Simulation summary

| Crystal | System | Method | Remark | Rice-Wang change in work of separation per solute atom, solute left in its as-cleaved position (negative if embrittling) [eV] |
|---|---|---|---|---|
| bcc Mo Σ13 (431)[-111] symmetric tilt grain boundary containing Mg | 1 solute atom per 1.01 nm² | RPBE | only its sign in r2SCAN was checked against measurements | -0.81 |